Simulation summary

PbO, two-dimensional crystal, +1% uniaxial strain along a shortest lattice vector | r²SCAN | energy relative to the unstrained cell: 0.433 meV/atom | uniaxial stress, positive in tension: 0.478 N/m
ZrTiO$_{4}$ in Cmmm, +0.8% biaxial strain in the (100) plane | rigid-ion Morse (force field) | energy relative to the unstrained cell: 2.169 meV/atom | mean in-plane stress, positive in tension: 3.694 GPa
SnGe$_{3}$ in R3m, +2% uniaxial strain along [0001] | GFN1-xTB (tight binding) | energy relative to the unstrained cell: 2.836 meV/atom | uniaxial stress, positive in tension: 1.619 GPa
PbHfNP, two-dimensional crystal, +1.5% biaxial strain in its plane | MACE-MPA-0 (machine-learned potential) | energy relative to the unstrained cell: 4.305 meV/atom | mean in-plane stress, positive in tension: 1.741 N/m
LiTl$_{2}$InF$_{6}$ in Fm$\bar{3}$m, +2% uniaxial strain along [001], other dimensions held | PET-OMAD-S (machine-learned potential) | energy relative to the unstrained cell: 1.025 meV/atom | uniaxial stress, positive in tension: 1.067 GPa
MoSeTe in P3m1, +3% shear strain between [11-20] and [0001] | LDA | energy relative to the unstrained cell: 1.157 meV/atom | shear stress: 0.528 GPa
cubic SrF$_{2}$, -1.5% biaxial strain in the (001) plane | PBEsol | energy relative to the unstrained cell: 3.648 meV/atom | mean in-plane stress, positive in tension: -2.126 GPa
In$_{3}$GaN$_{4}$ in Pm, +3.6% shear strain between [010] and [100] | PBEsol | energy relative to the unstrained cell: 3.114 meV/atom | shear stress: 1.923 GPa
RhPd in P4/mmm, -3.6% uniaxial strain along [110], other dimensions held | MACE-MPA-0 (machine-learned potential) | energy relative to the unstrained cell: 16.89 meV/atom | uniaxial stress, positive in tension: -10.78 GPa
FeNiS4 in P2/m, +0.5% uniaxial strain along [100] | MACE-MPA-0 (machine-learned potential) | energy relative to the unstrained cell: 0.169 meV/atom | uniaxial stress, positive in tension: 0.800 GPa
Ge$_{2}$S$_{2}$TeSe, two-dimensional crystal, -0.8% biaxial strain in its plane | MACE-MPA-0 (machine-learned potential) | energy relative to the unstrained cell: 1.455 meV/atom | mean in-plane stress, positive in tension: -0.805 N/m
BaPbO$_{2}$ in Pma2, +1% uniaxial strain along [100] | rev-vdW-DF2 | energy relative to the unstrained cell: 0.479 meV/atom | uniaxial stress, positive in tension: 0.885 GPa
Sc$_{4}$AlN$_{5}$ in R$\bar{3}$m, -1.5% uniaxial strain along [11-20] | PBE | energy relative to the unstrained cell: 2.922 meV/atom | uniaxial stress, positive in tension: -5.619 GPa
SnSi$_{3}$ in P$\bar{4}$m2, +1.5% biaxial strain in the (001) plane | PET-OMat-S (machine-learned potential) | energy relative to the unstrained cell: 4.104 meV/atom | mean in-plane stress, positive in tension: 1.809 GPa
bridgmanite (MgSiO$_{3}$), +1.5% uniaxial strain along [100], other dimensions held | rigid-ion Morse (force field) | energy relative to the unstrained cell: 2.705 meV/atom | uniaxial stress, positive in tension: 6.531 GPa
CdMnTe$_{2}$ in Pmmm, +3.6% shear strain between [010] and [100] | CHGNet 0.3.0 (machine-learned potential) | energy relative to the unstrained cell: 1.138 meV/atom | shear stress: 0.393 GPa